Relaxed structures from a DFT study of these cases:
- an O vacancy with added H near the interface of SiO2 on Si0.5Ge0.5(001) strained to Si
- an O vacancy near the interface of SiO2 on Si0.5Ge0.5(001) strained to Si

They can include metastable forms and reference structures, such as a clean host or a free molecule. Learned potentials proposed many of the starting structures, and made any amorphous part.

A periodic cell (Ge44H7O68Si89, charge +1), relaxed in r2SCAN:
208
Lattice="10.8886 0 0 0 10.8886 0 0.5626 0.159 30.5215" pbc="T T T"
O 2.864 8.163 0.133
O 8.379 2.67 0.253
Si 4.408 4.143 0.637
Si 1.694 7.086 0.587
Si 3.936 9.323 0.627
Si 1.325 1.245 0.714
Si 7.288 1.543 0.768
Si 9.448 3.786 0.839
Si 7.505 7.352 0.762
Si 9.144 9.104 0.752
Si 2.804 5.396 1.866
Ge 5.623 8.234 1.942
Si 8.316 5.499 1.999
Ge 0.144 8.233 1.968
Si 2.816 10.882 2.009
Ge 5.728 2.8 2.058
Si 8.285 10.824 2.122
Ge 0.107 2.638 2.177
Ge 4.207 6.77 3.305
Ge 4.221 1.394 3.366
Si 1.536 4.088 3.395
Ge 9.715 6.797 3.433
Si 1.492 9.558 3.434
Si 7.024 4.166 3.479
Si 6.88 9.558 3.486
Ge 9.622 1.272 3.562
Si 2.88 8.181 4.745
Si 2.89 2.775 4.793
Ge 5.556 5.443 4.833
Si 8.309 8.2 4.797
Si 8.325 2.771 4.86
Ge 0.176 5.402 4.854
Ge 0.147 10.817 4.932
Ge 5.535 10.904 4.874
Ge 1.551 1.392 6.227
Si 4.194 4.097 6.242
Ge 1.573 6.823 6.217
Ge 6.975 6.833 6.224
Si 4.157 9.518 6.22
Ge 6.965 1.402 6.251
Si 9.668 4.076 6.262
Si 9.612 9.496 6.277
Si 8.302 5.419 7.62
Ge 0.153 8.18 7.64
Ge 5.58 8.225 7.635
Si 2.842 10.864 7.628
Ge 0.164 2.753 7.669
Ge 5.587 2.786 7.656
Si 2.87 5.434 7.654
Si 8.291 10.877 7.652
Ge 4.181 1.373 9.012
Ge 9.651 6.78 9.029
Si 1.512 9.54 9.046
Ge 9.637 1.364 9.071
Si 1.545 4.091 9.065
Si 6.985 4.109 9.059
Ge 4.208 6.827 9.066
Si 6.947 9.56 9.06
Si 8.305 8.182 10.396
Ge 5.549 10.913 10.449
Si 2.889 2.752 10.452
Si 8.307 2.774 10.475
Ge 5.608 5.433 10.473
Ge 11.025 5.398 10.459
Si 2.856 8.23 10.459
Ge 11.028 10.853 10.477
Ge 1.538 6.795 11.843
Si 9.599 9.495 11.818
Ge 1.564 1.36 11.861
Ge 6.915 1.421 11.875
Si 4.224 4.087 11.865
Si 9.654 4.088 11.896
Ge 7.019 6.823 11.871
Si 4.163 9.607 11.866
Si 2.905 5.424 13.247
Ge 10.962 8.133 13.212
Ge 5.598 8.275 13.174
Si 8.229 10.828 13.171
Ge 11.067 2.739 13.252
Si 8.336 5.432 13.321
Ge 5.566 2.817 13.374
Si 2.859 10.908 13.362
Ge 9.611 1.27 14.502
Si 1.584 4.08 14.641
Ge 4.27 6.886 14.582
Si 1.445 9.444 14.587
Si 6.916 9.559 14.655
Ge 4.167 1.459 14.85
Si 7.006 4.154 14.774
Ge 9.656 6.806 14.782
Si 10.931 10.752 15.874
Si 8.388 2.67 15.978
Si 2.794 8.126 15.978
Ge 11.152 5.385 16.099
Ge 5.763 5.739 16.119
Si 8.28 8.285 16.078
Ge 5.635 10.924 16.155
Si 3.007 3.07 16.256
O 1.103 0.898 16.584
Si 10.092 3.613 17.266
Si 3.954 9.645 17.3
Si 7.312 1.192 17.43
Si 4.069 4.799 17.383
Si 1.973 6.433 17.402
Si 9.451 9.786 17.395
Si 0.816 2.003 17.733
O 2.307 2.667 17.747
Ge 6.98 7.171 17.752
O 8.396 10.944 17.984
H 3.077 10.551 18.092
O 6.649 2.108 18.625
H 9.657 3.992 18.624
O 10.12 8.91 18.631
O 4.884 4.207 18.714
Si 5.406 8.637 18.738
O 1.242 7.065 18.761
O 11.232 1.191 19.053
Si 6.214 3.502 19.34
O 7.493 4.517 19.384
O 9.639 6.393 19.425
Si 10.735 7.61 19.404
Si 8.053 6.036 19.638
H 3.99 6.895 19.637
O 5.97 9.758 19.778
O 4.61 7.545 20.014
Si 10.931 1.193 20.636
O 5.798 3.148 20.847
O 11.114 8.091 20.902
O 9.338 1.108 20.987
O 0.652 2.562 21.212
O 7.805 6.33 21.233
Si 5.667 10.393 21.245
O 0.726 10.734 21.242
O 4.698 0.78 21.26
O 3.242 2.913 21.536
Si 4.724 2.338 21.73
Si 4.533 7.661 21.751
O 1.592 4.917 21.939
Si 10.973 9.381 21.87
O 7.066 10.816 21.882
O 3.025 7.204 22.007
O 4.903 9.186 22.046
Si 8.633 0.181 22.128
Si 1.771 3.291 22.106
O 9.387 9.636 22.116
O 5.563 6.648 22.4
Si 7.073 6.091 22.666
Si 2.32 6.008 22.88
O 7.019 4.534 23.104
O 5.253 2.507 23.249
O 0.83 9.1 23.266
O 8.797 0.89 23.558
O 1.524 2.781 23.611
O 3.514 5.223 23.628
O 7.699 6.958 23.874
O 1.353 6.65 23.983
Si 6.252 3.478 24.086
H 1.986 3.177 24.359
Si 0.671 8.037 24.473
O 10.016 7.732 24.732
O 7.272 2.542 24.907
Si 8.141 1.178 25.003
O 5.392 4.339 25.151
Si 3.967 5.09 25.174
Si 8.588 7.206 25.216
O 7.214 10.792 25.426
O 2.793 4.181 25.824
O 4.092 6.558 25.819
O 1.354 8.604 25.797
O 9.366 1.422 26.023
O 8.735 5.799 26.013
O 7.968 8.355 26.178
O 5.452 8.829 26.203
Si 6.898 9.55 26.432
H 2.832 10.58 26.351
O 0.796 2.68 26.667
Si 4.57 7.657 26.919
Si 2.153 9.424 26.945
Si 2.071 3.554 27.136
Si 10.192 2.227 27.151
O 9.386 3.602 27.48
Si 8.998 5.181 27.494
O 3.264 8.381 27.545
O 3.157 2.609 27.859
O 5.308 4.171 27.918
O 6.935 10.168 27.931
O 5.445 6.847 28.021
O 1.663 4.778 28.094
O 1.111 9.945 28.066
O 5.43 1.465 28.244
O 10.221 6.03 28.168
O 7.634 5.353 28.336
O 10.38 1.185 28.381
Si 4.611 2.828 28.529
Si 6.05 5.456 28.604
Si 6.183 0.237 29.003
Si 0.608 5.538 29.054
Si 11.042 10.762 29.087
O 9.926 9.75 29.695
O 1.419 6.735 29.778
O 5.105 10.227 29.815
H 7.768 7.28 29.852
O 7.268 0.913 29.982
O 4.469 3.127 30.115
O 10.918 4.477 30.114
H 2.457 2.31 30.239
O 5.775 5.39 30.206
O 0.981 0.33 30.392

A periodic cell (Ge44H7O68Si89, net moment 1 μB), relaxed in HSE06:
208
Lattice="10.8886 0 0 0 10.8886 0 0.5626 0.159 30.5215" pbc="T T T"
O 2.864 8.155 0.155
O 8.368 2.67 0.272
Si 4.399 4.152 0.633
Si 1.696 7.079 0.601
Si 3.932 9.317 0.644
Si 1.318 1.228 0.713
Si 7.277 1.541 0.774
Si 7.505 7.351 0.779
Si 9.143 9.107 0.756
Si 9.438 3.782 0.855
Si 2.807 5.399 1.88
Si 8.305 5.495 2.012
Ge 0.137 8.227 1.973
Ge 5.621 8.229 1.956
Si 2.799 10.866 2.018
Ge 5.71 2.796 2.056
Si 8.275 10.82 2.125
Ge 0.105 2.628 2.179
Ge 4.202 6.769 3.319
Ge 4.205 1.388 3.366
Si 1.533 4.084 3.398
Ge 9.705 6.793 3.437
Si 1.483 9.548 3.444
Si 7.01 4.161 3.48
Si 6.876 9.557 3.493
Ge 9.614 1.267 3.567
Si 2.881 2.77 4.795
Ge 5.55 5.437 4.84
Si 2.871 8.178 4.753
Si 8.301 8.196 4.8
Si 8.313 2.769 4.859
Ge 0.167 5.396 4.853
Ge 0.139 10.81 4.937
Ge 5.524 10.902 4.875
Ge 1.542 1.388 6.23
Si 4.184 4.09 6.243
Ge 1.559 6.821 6.218
Ge 6.968 6.829 6.229
Si 4.147 9.517 6.225
Ge 6.955 1.4 6.253
Si 9.655 4.072 6.26
Si 9.602 9.488 6.277
Si 2.858 5.429 7.642
Si 8.294 5.413 7.623
Ge 0.141 8.176 7.646
Ge 5.57 8.221 7.636
Si 2.834 10.86 7.633
Si 8.283 10.869 7.644
Ge 0.149 2.749 7.667
Ge 5.576 2.782 7.661
Ge 4.173 1.368 9.021
Ge 9.637 6.776 9.036
Si 1.502 9.54 9.05
Ge 9.623 1.354 9.066
Si 1.538 4.091 9.052
Si 6.976 4.105 9.063
Ge 4.187 6.821 9.057
Si 6.944 9.557 9.054
Si 2.875 2.761 10.444
Si 8.288 8.181 10.399
Ge 5.555 10.906 10.448
Si 8.291 2.756 10.471
Ge 5.583 5.43 10.464
Ge 11.024 5.392 10.451
Si 2.848 8.229 10.453
Ge 11.016 10.856 10.48
Ge 1.531 6.795 11.837
Si 9.583 9.496 11.818
Ge 1.553 1.377 11.856
Ge 6.906 1.413 11.894
Si 4.213 4.079 11.866
Si 9.65 4.067 11.87
Ge 6.975 6.831 11.861
Si 4.168 9.595 11.852
Si 2.906 5.432 13.24
Si 8.294 5.394 13.243
Ge 10.952 8.135 13.201
Ge 5.573 8.274 13.211
Si 8.214 10.812 13.192
Ge 11.054 2.741 13.268
Si 2.884 10.926 13.314
Ge 5.54 2.802 13.388
Ge 9.594 1.264 14.524
Si 1.479 9.478 14.514
Si 1.581 4.111 14.635
Ge 4.243 6.872 14.621
Ge 9.572 6.78 14.678
Si 6.894 9.568 14.702
Si 6.996 4.157 14.752
Ge 4.152 1.431 14.874
Si 10.961 10.721 15.831
Si 8.329 2.649 15.993
Ge 11.042 5.395 16.003
Si 2.79 8.197 15.953
Ge 5.787 5.744 16.108
Si 8.241 8.198 16.05
Si 2.979 3.069 16.242
Ge 5.613 10.921 16.244
O 1.076 0.86 16.616
Si 10.062 3.615 17.202
Si 1.713 6.608 17.263
Si 9.503 9.655 17.291
Si 4.421 4.438 17.409
Si 3.982 9.579 17.385
Si 7.403 1.1 17.51
Si 0.772 2.01 17.711
O 2.245 2.699 17.71
Ge 6.97 7.137 17.784
O 8.492 10.819 17.84
H 3.071 10.502 18.116
O 5.51 3.468 18.159
H 3.669 5.167 18.467
H 9.692 4.055 18.556
O 10.076 8.878 18.614
O 1.153 7.12 18.713
Si 5.365 8.517 18.892
O 7.201 1.81 18.976
O 11.179 1.262 19.058
Si 6.549 3.241 19.356
Si 10.69 7.625 19.434
O 7.66 4.419 19.486
O 9.636 6.389 19.506
Si 8.061 5.988 19.674
O 5.974 9.81 19.724
O 4.771 7.505 20.048
Si 10.915 1.256 20.644
O 5.756 3.179 20.745
O 11.106 8.146 20.903
O 9.337 1.183 21.034
O 4.692 0.806 21.203
O 0.651 2.62 21.203
O 7.752 6.338 21.24
Si 5.659 10.405 21.201
O 0.711 10.791 21.231
O 3.238 2.951 21.497
Si 4.715 2.358 21.659
Si 4.576 7.68 21.651
O 1.603 4.972 21.917
Si 10.957 9.441 21.856
O 7.048 10.868 21.856
O 3.057 7.266 22.004
O 4.912 9.223 22.029
Si 8.606 0.218 22.118
Si 1.781 3.353 22.078
O 9.369 9.682 22.083
O 5.551 6.721 22.498
Si 7.039 6.13 22.683
Si 2.34 6.082 22.833
O 6.993 4.568 23.122
O 5.254 2.533 23.174
O 0.788 9.172 23.265
O 8.766 0.879 23.574
O 1.541 2.834 23.583
O 3.48 5.254 23.625
O 1.348 6.71 23.932
O 7.752 6.959 23.875
Si 6.217 3.489 24.056
H 1.979 3.255 24.327
Si 0.68 8.085 24.449
O 10.042 7.772 24.786
O 7.224 2.543 24.886
Si 8.103 1.193 25.001
O 5.332 4.304 25.138
Si 3.936 5.101 25.154
Si 8.608 7.23 25.22
O 7.187 10.813 25.458
O 2.751 4.212 25.822
O 4.092 6.547 25.836
O 1.396 8.655 25.759
O 9.325 1.46 26.021
O 8.756 5.83 26.035
O 7.96 8.373 26.175
O 5.445 8.826 26.223
Si 6.884 9.555 26.439
H 2.86 10.612 26.406
O 0.782 2.676 26.673
Si 4.56 7.651 26.922
Si 2.163 9.439 26.942
Si 10.173 2.236 27.145
Si 2.054 3.561 27.125
O 9.391 3.62 27.493
Si 9.002 5.198 27.504
O 3.255 8.379 27.546
O 3.157 2.629 27.841
O 5.331 4.162 27.925
O 6.911 10.167 27.945
O 5.428 6.84 28.032
O 1.639 4.761 28.109
O 1.096 9.937 28.056
O 10.216 6.037 28.203
O 5.406 1.464 28.274
O 7.633 5.37 28.34
O 10.361 1.173 28.36
Si 4.601 2.839 28.528
Si 6.05 5.458 28.606
Si 6.169 0.237 29.016
Si 0.602 5.53 29.073
Si 11.031 10.759 29.071
O 9.924 9.75 29.701
O 1.43 6.712 29.797
O 5.103 10.23 29.844
H 7.769 7.273 29.872
O 7.257 0.915 29.99
O 4.433 3.157 30.107
O 10.91 4.483 30.142
O 5.777 5.389 30.207
H 2.488 2.283 30.256
O 0.97 0.339 30.37

A periodic cell (Ge44H7O68Si89, charge -1), relaxed in HSE06:
208
Lattice="10.8886 0 0 0 10.8886 0 0.5626 0.159 30.5215" pbc="T T T"
O 2.858 8.157 0.152
O 8.361 2.672 0.269
Si 4.398 4.153 0.633
Si 1.691 7.078 0.603
Si 3.925 9.318 0.647
Si 1.316 1.231 0.714
Si 7.271 1.543 0.777
Si 7.502 7.356 0.78
Si 9.143 9.113 0.756
Si 9.433 3.783 0.854
Si 2.804 5.399 1.881
Si 8.302 5.498 2.013
Ge 0.133 8.228 1.976
Ge 5.616 8.231 1.959
Si 2.792 10.868 2.022
Ge 5.705 2.797 2.06
Si 8.271 10.823 2.127
Ge 0.096 2.627 2.181
Ge 4.196 6.772 3.324
Ge 4.198 1.39 3.373
Si 1.527 4.085 3.4
Ge 9.699 6.797 3.443
Si 1.476 9.551 3.45
Si 7.004 4.165 3.485
Si 6.871 9.56 3.497
Ge 9.605 1.271 3.574
Si 2.874 2.774 4.803
Ge 5.544 5.441 4.848
Si 2.864 8.182 4.76
Si 8.294 8.2 4.807
Si 8.305 2.774 4.867
Ge 0.163 5.4 4.859
Ge 0.132 10.814 4.944
Ge 5.52 10.906 4.883
Ge 1.534 1.393 6.241
Ge 1.553 6.825 6.228
Ge 6.961 6.835 6.239
Si 4.14 9.521 6.232
Ge 6.948 1.406 6.264
Si 4.176 4.096 6.253
Si 9.649 4.077 6.267
Si 9.595 9.493 6.287
Si 8.289 5.418 7.632
Ge 5.56 8.226 7.649
Si 2.828 10.865 7.642
Ge 0.14 2.755 7.68
Ge 5.569 2.789 7.673
Si 2.85 5.435 7.656
Ge 11.023 8.181 7.658
Si 8.277 10.875 7.657
Ge 4.163 1.376 9.032
Ge 9.63 6.781 9.048
Ge 9.616 1.361 9.083
Si 1.525 4.1 9.068
Si 6.972 4.112 9.077
Ge 4.18 6.826 9.074
Si 1.498 9.545 9.062
Si 6.934 9.565 9.066
Si 8.277 8.184 10.41
Si 2.866 2.769 10.459
Si 8.284 2.764 10.491
Ge 5.58 5.436 10.482
Ge 11.011 5.4 10.474
Si 2.839 8.234 10.473
Ge 5.545 10.917 10.461
Ge 11.016 10.866 10.494
Si 9.578 9.501 11.82
Ge 1.553 1.386 11.877
Ge 6.889 1.427 11.912
Si 4.207 4.084 11.883
Si 9.634 4.077 11.9
Ge 1.524 6.798 11.861
Ge 6.972 6.834 11.884
Si 4.159 9.609 11.87
Ge 10.938 8.145 13.212
Ge 5.563 8.28 13.219
Si 8.209 10.82 13.191
Ge 11.063 2.763 13.287
Si 2.906 5.435 13.263
Si 8.271 5.396 13.289
Si 2.884 10.941 13.346
Ge 5.523 2.81 13.42
Ge 9.58 1.288 14.515
Si 1.479 9.478 14.523
Ge 4.215 6.911 14.637
Si 1.582 4.125 14.673
Ge 9.588 6.77 14.7
Si 6.891 9.577 14.701
Si 6.947 4.175 14.811
Ge 4.136 1.461 14.933
Si 10.944 10.731 15.802
Si 8.323 2.659 16.002
Ge 11.124 5.485 16.045
Si 2.7 8.143 15.987
Si 8.238 8.195 16.034
Ge 5.687 5.759 16.171
Si 2.98 3.128 16.333
Ge 5.618 10.918 16.255
O 1.051 0.86 16.608
Si 10.079 3.663 17.151
Si 3.967 9.549 17.346
Si 9.524 9.633 17.266
Si 2.001 6.371 17.377
Si 7.431 1.077 17.517
Si 4.327 4.525 17.578
Si 0.734 2.018 17.691
O 2.22 2.663 17.757
Ge 6.979 7.135 17.771
O 8.513 10.786 17.863
O 5.631 3.514 18.012
H 3.098 10.485 18.114
H 9.696 4.051 18.519
O 10.187 8.82 18.525
O 1.252 6.993 18.75
H 3.881 4.88 18.946
Si 5.367 8.514 18.86
O 11.109 1.277 19.035
O 7.215 1.801 18.977
Si 6.564 3.257 19.28
Si 10.781 7.565 19.369
O 7.691 4.413 19.509
O 9.668 6.377 19.478
Si 8.094 5.986 19.646
O 5.971 9.809 19.705
O 4.781 7.507 20.033
Si 10.883 1.26 20.62
O 5.702 3.204 20.641
O 11.134 8.135 20.851
O 9.313 1.188 21.044
O 4.688 0.814 21.165
O 0.629 2.616 21.194
O 7.778 6.364 21.217
Si 5.647 10.408 21.171
O 0.687 10.792 21.194
O 3.217 2.946 21.481
Si 4.708 2.374 21.588
Si 4.581 7.686 21.627
Si 10.945 9.423 21.791
O 1.588 4.968 21.92
O 7.029 10.861 21.857
O 3.067 7.258 21.993
O 4.891 9.234 22.009
O 9.352 9.652 22.014
Si 8.593 0.188 22.097
Si 1.764 3.345 22.06
O 5.568 6.743 22.488
Si 7.059 6.152 22.648
Si 2.34 6.08 22.817
O 5.273 2.555 23.099
O 7.009 4.589 23.095
O 0.757 9.168 23.219
O 8.777 0.801 23.576
O 1.529 2.826 23.57
O 3.479 5.25 23.613
O 1.358 6.721 23.922
O 7.775 6.969 23.856
Si 6.228 3.493 23.999
H 1.984 3.247 24.302
Si 0.683 8.101 24.416
O 7.236 2.536 24.82
O 10.058 7.778 24.808
Si 8.102 1.182 24.976
O 5.34 4.283 25.104
Si 3.949 5.089 25.133
Si 8.614 7.238 25.207
O 7.168 10.827 25.471
O 1.418 8.704 25.705
O 2.765 4.209 25.818
O 4.115 6.532 25.823
O 9.317 1.47 26.004
O 8.751 5.839 26.03
O 7.956 8.38 26.161
O 5.439 8.826 26.226
Si 6.878 9.558 26.438
H 2.885 10.625 26.438
O 0.782 2.68 26.661
Si 4.557 7.642 26.911
Si 2.166 9.443 26.925
Si 10.17 2.238 27.127
Si 2.055 3.564 27.115
O 9.391 3.624 27.481
Si 8.999 5.202 27.495
O 3.239 8.359 27.523
O 3.151 2.63 27.842
O 5.33 4.16 27.917
O 6.906 10.16 27.95
O 5.422 6.839 28.031
O 1.083 9.925 28.034
O 1.633 4.763 28.099
O 10.213 6.038 28.199
O 10.359 1.17 28.339
O 5.401 1.462 28.27
O 7.63 5.369 28.332
Si 4.599 2.838 28.524
Si 6.047 5.456 28.6
Si 6.164 0.235 29.017
Si 0.598 5.528 29.069
Si 11.033 10.76 29.055
O 9.928 9.76 29.701
O 1.426 6.708 29.797
O 5.094 10.233 29.845
H 7.765 7.278 29.873
O 7.25 0.918 29.989
O 4.437 3.159 30.101
O 10.904 4.479 30.134
O 5.777 5.387 30.201
O 0.99 0.35 30.338
H 2.494 2.302 30.277

A periodic cell (Ge44H7O68Si89, net moment 1 μB), relaxed in HSE06:
208
Lattice="10.8886 0 0 0 10.8886 0 0.5626 0.159 30.5215" pbc="T T T"
O 2.873 8.147 0.152
O 8.376 2.664 0.273
Si 4.402 4.153 0.634
Si 1.701 7.074 0.6
Si 3.94 9.308 0.641
Si 1.323 1.217 0.71
Si 7.283 1.536 0.773
Si 7.513 7.34 0.777
Si 9.146 9.099 0.752
Si 9.446 3.775 0.855
Si 2.812 5.395 1.881
Si 8.315 5.487 2.01
Ge 0.142 8.222 1.968
Ge 5.629 8.219 1.952
Si 2.806 10.856 2.013
Ge 5.716 2.791 2.051
Si 8.281 10.813 2.121
Ge 0.118 2.623 2.176
Ge 4.213 6.76 3.317
Ge 4.214 1.377 3.359
Si 1.544 4.076 3.397
Ge 9.716 6.784 3.433
Si 1.492 9.538 3.439
Si 7.021 4.151 3.475
Si 6.885 9.546 3.489
Ge 9.627 1.257 3.56
Si 2.881 8.168 4.748
Si 2.893 2.757 4.79
Ge 0.178 5.387 4.85
Ge 5.562 5.425 4.836
Si 8.311 8.185 4.794
Si 8.325 2.758 4.852
Ge 0.149 10.799 4.932
Ge 5.533 10.892 4.869
Ge 1.554 1.375 6.224
Ge 6.967 1.387 6.244
Si 4.2 4.073 6.236
Ge 1.572 6.809 6.214
Ge 6.981 6.817 6.223
Si 4.157 9.505 6.218
Si 9.667 4.06 6.253
Si 9.614 9.476 6.272
Si 2.876 5.412 7.63
Si 8.307 5.399 7.616
Ge 0.152 8.163 7.64
Ge 5.581 8.209 7.628
Si 2.844 10.846 7.626
Si 8.293 10.857 7.635
Ge 0.161 2.736 7.66
Ge 5.591 2.765 7.657
Ge 4.188 1.347 9.015
Si 1.56 4.074 9.037
Ge 4.203 6.801 9.045
Ge 9.653 6.758 9.029
Si 1.514 9.526 9.043
Si 6.956 9.544 9.044
Ge 9.634 1.341 9.057
Si 6.993 4.089 9.057
Si 2.892 2.743 10.433
Ge 11.051 5.376 10.436
Si 2.859 8.203 10.437
Si 8.3 8.167 10.385
Ge 5.565 10.882 10.447
Si 8.31 2.744 10.466
Ge 5.601 5.414 10.456
Ge 11.026 10.843 10.471
Ge 1.567 1.362 11.844
Ge 1.544 6.781 11.835
Si 9.594 9.48 11.805
Si 4.176 9.555 11.841
Ge 6.916 1.401 11.881
Si 4.227 4.064 11.855
Si 9.686 4.053 11.856
Ge 6.995 6.816 11.85
Si 2.919 5.411 13.234
Si 8.345 5.399 13.219
Ge 10.958 8.12 13.195
Ge 5.579 8.234 13.211
Si 8.222 10.794 13.173
Ge 11.081 2.728 13.271
Si 2.878 10.883 13.286
Ge 5.552 2.789 13.378
Ge 9.615 1.235 14.501
Si 1.477 9.455 14.518
Si 1.61 4.098 14.647
Ge 4.26 6.823 14.637
Si 7.051 4.146 14.696
Ge 9.601 6.769 14.699
Si 6.908 9.54 14.678
Ge 4.151 1.382 14.82
Si 10.956 10.7 15.848
Si 8.374 2.656 15.943
Si 2.792 8.174 15.942
Ge 11.085 5.402 16.029
Ge 5.875 5.709 16.088
Si 8.253 8.203 16.061
Si 3.025 2.999 16.21
Ge 5.61 10.893 16.188
O 1.076 0.857 16.599
Si 10.084 3.612 17.203
Si 4.414 4.451 17.308
Si 1.699 6.662 17.34
Si 9.451 9.707 17.326
Si 7.35 1.15 17.415
Si 3.98 9.578 17.357
Si 0.801 2.005 17.704
O 2.289 2.661 17.687
H 2.846 5.704 17.741
Ge 6.962 7.151 17.791
O 8.44 10.896 17.829
H 3.069 10.517 18.067
O 5.185 3.761 18.564
H 9.664 4.03 18.55
O 1.073 7.285 18.711
O 9.938 8.958 18.701
O 7.004 1.925 18.808
Si 5.343 8.532 18.89
O 11.209 1.246 19.049
Si 6.461 3.312 19.425
O 7.627 4.44 19.474
O 9.611 6.418 19.513
Si 10.611 7.701 19.469
Si 8.041 6.005 19.687
O 5.928 9.836 19.721
O 4.76 7.514 20.047
Si 10.947 1.267 20.636
O 5.917 3.069 20.908
O 11.038 8.177 20.95
O 9.364 1.22 21.022
O 0.719 2.626 21.168
Si 5.659 10.407 21.217
O 0.724 10.805 21.249
O 4.664 0.785 21.297
O 7.753 6.318 21.265
O 3.31 2.999 21.499
Si 4.75 2.338 21.745
Si 4.584 7.673 21.656
O 7.065 10.898 21.809
O 1.627 4.981 21.904
Si 10.951 9.478 21.902
O 3.059 7.285 22.012
Si 8.607 0.286 22.12
Si 1.833 3.364 22.06
O 4.964 9.2 22.053
O 9.378 9.757 22.163
O 5.54 6.683 22.488
Si 7.031 6.113 22.704
Si 2.342 6.094 22.833
O 6.99 4.558 23.169
O 5.223 2.526 23.283
O 0.805 9.192 23.297
O 8.709 0.997 23.556
O 1.583 2.827 23.557
O 3.477 5.273 23.638
O 1.334 6.713 23.923
O 7.731 6.964 23.889
Si 6.204 3.504 24.125
H 2.006 3.249 24.31
Si 0.676 8.084 24.46
O 10.031 7.778 24.771
Si 8.088 1.223 25.018
O 7.199 2.572 24.985
O 5.329 4.361 25.18
Si 3.918 5.128 25.171
Si 8.603 7.234 25.222
O 7.196 10.813 25.442
O 2.741 4.217 25.821
O 1.385 8.622 25.787
O 4.049 6.576 25.853
O 9.329 1.452 26.025
O 8.761 5.836 26.037
O 7.965 8.379 26.182
O 5.45 8.83 26.22
Si 6.888 9.563 26.433
H 2.828 10.615 26.372
O 0.78 2.673 26.673
Si 4.556 7.67 26.932
Si 2.154 9.444 26.943
Si 10.172 2.236 27.149
Si 2.05 3.561 27.124
O 9.389 3.621 27.492
Si 9 5.199 27.505
O 3.266 8.417 27.564
O 3.155 2.63 27.839
O 5.326 4.164 27.932
O 6.914 10.18 27.935
O 5.425 6.845 28.032
O 1.635 4.761 28.107
O 1.094 9.95 28.058
O 10.212 6.037 28.21
O 5.401 1.467 28.282
O 7.629 5.372 28.335
O 10.358 1.18 28.37
Si 4.596 2.842 28.532
Si 6.047 5.462 28.605
Si 6.171 0.239 29.015
Si 0.602 5.529 29.074
Si 11.024 10.761 29.076
O 9.919 9.745 29.697
O 1.433 6.71 29.797
O 5.112 10.223 29.842
H 7.78 7.26 29.87
O 7.262 0.915 29.987
O 4.424 3.162 30.11
O 10.916 4.477 30.141
H 2.492 2.256 30.239
O 5.778 5.392 30.208
O 0.957 0.33 30.383
